DFT results

Compound & Space group & System & Method & Remark & E$_{surf}$ [J m-2] \\
\hline
HfCoSi (hafnium cobalt silicide) & Pnma, No. 62 & (001) surface, slab thickness = 10.5 Å & HSE06 & doubtful: it includes the strain energy of another functional's geometry & 2.93 \\
intermetallic Ta$_{8}$Nb$_{3}$ (110) surface & C2/m, No. 12 & slab thickness = 13.3 Å & GAM & doubtful: it includes the strain energy of another functional's geometry & 3.26 \\
potassium niobium oxide (10$\bar{1}$1) surface & R$\bar{3}$, No. 148 & slab thickness = 9.1 Å & rev-vdW-DF2 & doubtful: it includes the strain energy of another functional's geometry & 0.53 \\
intermetallic Sc$_{2}$PtPd (110) surface & Fm$\bar{3}$m, No. 225 & slab thickness = 13.8 Å & SevenNet-l3i5 (machine-learned potential) & - & 0.81 \\